Simulation summary

- silver copper sulfide AgCuS (Cmcm, orthorhombic), -1.5% biaxial strain parallel to (001): DFT (PBE) wavenumber of the lowest-lying optical phonon at the Brillouin zone centre (negative if imaginary) 39.13 1/cm
- LiCrAsBr (P3m1, trigonal): DFT (PBE) wavenumber of the lowest-lying optical phonon at the Brillouin zone centre (negative if imaginary) 83.83 1/cm